Computed values

crystal; case; method; emission width at 300 K (electron capture at charge 0) [eV]
KTP-type KSnO(PO4); aluminum at the tin position (AlSn), Wyck. 4a, frac. coords. 0.25 0.75 0.8; r2SCAN with HSE06 band edges; 0.64